Q: What does HISS give for sulfur substituting for selenium in Pt2AgSe4 (platinum silver selenide) (I41/amd, tetragonal) (1 in 16)?
A: The density of states within about 0.4 eV of the Fermi level is 0.412 states/eV per atom.